With mBEEF, we obtain for Hg2Zn3S4Se [No. 160] (remark: doubtful: the gap is so narrow that the bands may be inverted) a mean electron mass of 0.10 electron masses.
Calculations on Sn5Ge2Si3 [No. 44] with DFT-HSE06 (remark: doubtful: it includes the strain energy of another functional's geometry) yield an energy of formation of 0.13 eV per atom.
Experiment gives MoBr3 (phase not stated) a formation enthalpy of -283.7 kJ/mol (298.15 K, equilibrium measurements). Calculations on MoBr3 [No. 167] with mBEEF (remark: not the ground state) yield an energy of formation of -0.67 eV per atom.
Calculations on MgPd5 [No. 65] (+1.2% equibiaxial strain in (001)) with DFT-r2SCAN (remark: without LO-TO splitting) yield a top optical phonon of 256 cm⁻¹.